Simulation summary

HSE06 ΔSCF on r2SCAN+rVV10 geometries predicts that a surface Si atom (bonded to F and 3 O, and to N of the adsorbate; 1.4 Å below the adsorbate-free surface's top heavy atom) beside intact adsorbed 1,2,4-triazole on amorphous SiO2 with 4.1 F per nm² (coverage 0.69 per nm²) (remark: its lab check passed, but had no case like this; one small patch, and a learned potential made the glass; the surface is metastable, as it has a lower form) has a core-level Si 2p3/2 binding energy (from the vacuum level of the adsorbate-free surface, calibrated to one measured line) of 109.61 eV and a core-level Si 2p3/2 binding-energy shift (relative to the substrate's own line) of 0.04 eV.
PBEsol on HSE06 geometries gives substitutional aluminum on the hafnium site next to substitutional fluorine on the oxygen site in HZO [Pc] (polar orthorhombic phase, Hf and Zr in alternate (001) planes, charge +1, spin 1/2, on the O site with 2 Hf and 1 Zr at a mean 2.11 Å, about C1 symmetry, nucleus: Hf with 7 O at 2.01 to 2.46 Å, 2.46 Å from the atom with the most spin) (remark: a lower, rearranged state exists; the isotropic part lacks core polarization) an isotropic ¹⁷⁷Hf hyperfine coupling a of -8.93 MHz and an axial ¹⁷⁷Hf hyperfine coupling b (A∥ = a + 2b) of -0.51 MHz.
r²SCAN gives a vacant cadmium site in cubic cadmium telluride (M_tot = 0 μ_B at q = 0, M_tot = 1 μ_B at q = -1) (remark: the spin is unsure; one charge is never the lowest (negative U); one vibration describes it poorly; from an extrapolated curve; such barriers missed their lab check, and real ones can be far lower) a Marcus capture barrier (electron capture at charge 0) of 0.01 eV, a classical capture barrier from the configuration-coordinate curves (hole capture at charge -1) of 0.43 eV and a Marcus capture barrier (hole capture at charge -1) of 0.24 eV.
optB88-vdW on rev-vdW-DF2 geometries gives an ordered monolayer of the phosphonic acid C7H9O3P (R-PO(OH)2 → RPO3H* + ½ H2, R = benzyl) on uncoated TiN(100) substrate (grafting density 3.2 molecules/nm², 2 per simulation cell) (remark: not checked against measurements) a reaction energy per molecule (from the uncoated surface and the gas, negative if favourable) of -3.70 eV.
r2SCAN+rVV10//rev-vdW-DF2 gives the decomposition of SiHCl3* to SiCl3* + H* over silicon-terminated TaSi2(10-12) with preadsorbed fluorine (15.7 atoms/nm²) (1.53 nm² surface supercell) (remark: the same calculation in rev-vdW-DF2 missed its lab check on clean surfaces' barriers; the surface itself rearranges; the layer rearranges into a lower form than its reference; the layer has a lower arrangement that the search missed; counts from the reactant's rearranged layer; the top may be too high, as its layer is in a higher form than the reactant's; the search may have missed a lower arrangement of the layer; may include a further rebuilding of the surface) an activation barrier from the adsorbed reactant of 2.25 eV.
r2SCAN ΔSCF gives an O atom (of a hydroxyl; neighbours Ga at 1.84 Å (which has 4 O), Zn at 2.05 Å (4 O); H at 0.981 Å; 0.98 Å from the defect) at interstitial H (charge +1; as a hydroxyl; nearest metals Ga at 2.4 Å, Zn at 2.5 Å, Ga at 3.1 Å, Ga at 3.2 Å and Ga at 3.3 Å) in amorphous In-Ga-Zn oxide (In:Ga:Zn = 1:4:1) (remark: a learned potential made the glass; includes a lasting rearrangement of the glass; without the cell's charged background, about 0.2 eV higher per unit of positive charge) a core-level O 1s binding-energy shift (relative to its element's mean in the defect-free film) of 1.57 eV.
r2SCAN+rVV10 gives a gain peak (mostly the antisymmetric Ge-H stretch of GeH3 bonded to Ge) in the infrared difference spectrum (after less before, reacting groups only, field normal to the surface, 20 cm-1 line width) of the step GeH4(g) → GeH3* + H* (at the two atoms of one dimer (bare Ge and bare Ge)) on pristine Ge(001)(2×1) (2.6 nm² supercell) (remark: not checked against measurements; the product may have lower forms) an infrared intensity gained (per cell, as that of one line of the same height) of 16 km/mol.
r2SCAN on r2SCAN+rVV10 geometries predicts that the reaction Al-O + H2 → Al-H + H-O of one molecule with one Al-O bond in amorphous Al2SiO5 (at one 1.92 Å bond picked for a low transition state, with the attacked Al bonded to 5 O, and the leaving O to 3 Al at angles of 124° and 127° to the bond) (remark: not checked against measurements; a learned potential made the glass; the search is unsure in glasses with a metal) has an energy of the molecule beside the bond before it reacts (relative to the free gas and the empty glass) of -0.09 eV.
HSE06 gives substitutional gallium on the aluminum site next to a hydrogen interstitial defect in α-aluminum oxide (M_tot = 1 μ_B at q = 0, M_tot = 0 μ_B at q = -1) (remark: one charge is never the lowest (negative U); such energies were too low in their lab check) a vertical emission energy if radiative (electron capture at charge 0) of 1.31 eV, a vertical photoionization energy (electron release from charge -1) of 5.68 eV, a vertical emission energy if radiative (hole capture at charge -1) of 2.43 eV and a vertical photoionization energy (hole release from charge 0) of 6.80 eV.
r2SCAN+rVV10 predicts that a shorted capacitor of tetragonal (P4mm) PbZr0.5Ti0.5O3 (001) between Ir-ended IrAl(001) electrodes (16 cation planes thick, ending in (Zr,Ti)O2 below and PbO above, ordered alloy, CsCl-type IrAl strained to fit the film, abrupt single-domain model, polarized away from the top interface) (remark: the same calculation in HSE06 missed its lab check; the electrode is strained by up to 5.7%; carriers spilled into the film in r2SCAN+rVV10, so barriers and fields reflect a pinned band edge, not the interface) has an electron barrier (interface that the polarization points away from) of 1.28 eV, an electron barrier (interface that the polarization points toward) of -0.21 eV, a hole barrier (interface that the polarization points away from) of 1.54 eV and a hole barrier (interface that the polarization points toward) of 3.03 eV.
PBEsol ΔSCF on r2SCAN+rVV10 geometries gives a surface F atom (bonded to Zn, and to Al of the adsorbate; 0.1 Å below the adsorbate-free surface's top heavy atom) beside reacted AlMe2Cl (split into C2H6Al (on F, O and Zn) and Cl (on Zn)) on fluorinated wurtzite ZnO(10-10), with 11.9 F per nm² (coverage 0.75 per nm²) (remark: its lab check passed, but had no case like this; the surface is metastable, as it has a lower form; other products may be lower) a core-level F 1s binding energy (from the vacuum level of the adsorbate-free surface, calibrated to one measured line) of 691.80 eV.
HSE06 predicts that substitutional nitrogen on the oxygen site next to substitutional sulfur on the oxygen site in beta-gallium(III) oxide [C2/m] (most stable configuration of each charge state) (remark: not checked against measurements) has a change in formation energy at a hydrostatic volume change of -1.5% (charge -1, Fermi level at the valence band top) of 244 meV, a change in formation energy at a hydrostatic volume change of +1.5% (charge -1, Fermi level at the valence band top) of -236 meV, a change in formation energy at -2% biaxial strain in the (001) plane (charge -1, Fermi level at the valence band top) of 343 meV, a change in formation energy at +2% biaxial strain in the (001) plane (charge -1, Fermi level at the valence band top) of -409 meV, a change in formation energy at -1% strain under uniaxial stress along [100] (charge -1, Fermi level at the valence band top) of 27 meV and a change in formation energy at +1% strain under uniaxial stress along [100] (charge -1, Fermi level at the valence band top) of -29 meV.
DD-PBE0 on HSE06 geometries gives Ge on Al's site next to S on N's site in wurtzite AlN [P63mc] (charge -1, spin 1/2, about Cs symmetry, nucleus: N with 4 Al at 1.86 to 1.92 Å, 3.11 Å from the atom with the most spin, mean of 2 alike) an isotropic ¹⁴N hyperfine coupling a of 8.50 MHz, an axial ¹⁴N hyperfine coupling b (A∥ = a + 2b) of 0.76 MHz, a quadrupole coupling eQVzz/h of ¹⁴N of 0.26 MHz and a net spin on the atom (in its Voronoi cell) of 0.020 electrons.
r²SCAN gives an O atom (of a hydroxyl; neighbours In at 2.11 Å (which has 6 O), In at 2.25 Å (5 O), In at 2.26 Å (6 O); H at 0.982 Å; 0.98 Å from the defect) at interstitial H (charge -1; as a hydroxyl; nearest metals Zn at 2.2 Å, In at 2.3 Å, In at 2.6 Å, In at 2.8 Å and In at 3.4 Å) in amorphous oxide of In and Zn in the atomic ratio 5:1 (remark: such values missed their lab check; a learned potential made the glass; it may ionize in a larger cell; metals trap two of the electrons, and in HSE06 such forms are almost never as stable as charge +1) a quadrupole coupling C_Q of ¹⁷O of -5.11 MHz and a field-gradient asymmetry η of 0.54.
G0W0@ωB97X-D3(BJ)//ωB97X-D3(BJ) predicts that gaseous (CF3)2CO (name: hexafluoroacetone) has a binding energy of occupied level 1 (counted from the highest, with levels of like energy grouped) of 12.2 eV, a binding energy of occupied level 2 (counted from the highest, with levels of like energy grouped) of 16.0 eV, a binding energy of occupied level 3 (counted from the highest, with levels of like energy grouped) of 16.2 eV, a binding energy of occupied level 4 (counted from the highest, with levels of like energy grouped) of 16.3 eV, a binding energy of occupied level 5 (counted from the highest, with levels of like energy grouped) of 16.7 eV and a binding energy of occupied level 6 (counted from the highest, with levels of like energy grouped) of 17.0 eV.
DD-r2SCAN gives substitutional germanium on the lanthanum site in hexagonal lanthana [P-3m1] (M_tot = 0 μ_B at q = +1, M_tot = 1 μ_B at q = 0) (remark: one charge is never the lowest (negative U); from an extrapolated curve; such barriers missed their lab check, and real ones can be far lower) a classical capture barrier from the configuration-coordinate curves (electron capture at charge +1) of 0.01 eV and a Marcus capture barrier (electron capture at charge +1) of 0.02 eV.